Q: What does r2SCAN give for an O atom (bonded to 1 Ga and 3 Zn at 1.94 to 2.07 Å) in amorphous In-Ga-Zn oxide (In:Ga:Zn = 2:1:2) (defect-free, quenched sample 3) (remark: such values missed their lab check; a learned potential made the glass)?
A: The ¹⁷O quadrupole coupling C_Q (eQV_zz/h) is -1.68 MHz and the asymmetry η_Q of the quadrupole coupling tensor is 0.54.

Task: estimate the PBEsol + Boltzmann transport with a constant mean free path result for Li5In4 intermetallic in P-3m1 (cell and coordinates from the r²SCAN meta-GGA) (remark: the same calculation in r2SCAN missed its lab check).
Answer: n_H(295 K) from the magnitude of the mean Hall coefficient 0.788 ×10²² cm⁻³ and μ_H(295 K) per nm of mean free path 3.35 cm²/(V s)

Task: estimate the DLPNO-CCSD(T)/CBS//B3LYP-D4 plus ωB97M-V/SMD solvation result for the aqueous cleavage of the Si-Si bond of SiH(SiH3)2-SiH3 (a cluster model of silicon) by water (helped by HF) (3 further explicit waters, etchant at 1 mol/L, direct path with no adduct) (remark: this method missed its lab check; the change with temperature is unreliable).
Answer: common logarithm of the transition-state theory (TST) rate per bond per second in 1 molar etchant at 80 °C -14.6

Q: What does HSE06 give for barium germanide (Ba3Ge5) in Cmcm (r²SCAN meta-GGA geometry, axes labelled c, a, b from longest to shortest)?
A: The product of bulk resistivity and electron mean free path for current along a, with constant mean free path is 39.5 ×10⁻¹⁶ Ω m², the ρλ along the b axis at constant λ is 38.7 ×10⁻¹⁶ Ω m², the (ρ₀λ)_c, constant mean free path is 32.5 ×10⁻¹⁶ Ω m² and the ρλ product (constant mean free path, from the direction-averaged conductivity) is 36.6 ×10⁻¹⁶ Ω m².

Q: What does HSE06 on r2SCAN geometries give for an O atom (bonded to 3 Ga; 3.45 Å from the defect) at interstitial H (charge -1; as H on metal; nearest metals Ga at 1.6 Å, Ga at 2.6 Å, Ga at 3.1 Å, Ga at 3.2 Å and Ga at 3.3 Å) in amorphous InGaO_x (In/Ga = 1/5) (remark: such values missed their lab check; a learned potential made the glass; usually not the lowest form at this charge)?
A: The ¹⁷O quadrupole coupling C_Q (eQV_zz/h) is 5.52 MHz.

Q: What does rev-vdW-DF2 give for SiCl3OH(a) → SiCl2OH(a) + Cl(a) on the Si-terminated (110) face of Mo3Si (remark: this method missed its lab check; DFT didn't follow the whole path)?
A: The activation barrier relative to the adsorbed reactant is 0.23 eV and the transition-state level on the energy profile, with the gas-phase reactant as zero is -0.36 eV.

Q: What does harmonic transition-state theory on RPBE//rev-vdW-DF2 give for BH* → B* + H* on Ru(10-15)?
A: The 200 °C forward rate constant, log10(k/s⁻¹) is 11.3, the 300 °C forward rate constant, log10(k/s⁻¹) is 11.6, the 400 °C forward rate constant, log10(k/s⁻¹) is 11.8 and the log10 k_b (s⁻¹ per site, unit coverages) at 300 °C is 9.4.

Task: estimate the r2SCAN on HSE06 geometries result for a substitutional Zn atom neighboring a substitutional As atom in Si (charge +1, spin 1, about C3v symmetry, nucleus: Zn with 3 Si at 2.43 to 2.44 Å and 1 As at 2.44 Å, part of the defect and with the most spin) (remark: the ground state is unsure; probably depends on the cell's size; the isotropic part lacks core polarization).
Answer: isotropic part of the zinc-67 hyperfine coupling -13.6 MHz and b(⁶⁷Zn) (hyperfine convention A∥ = a + 2b) -4.15 MHz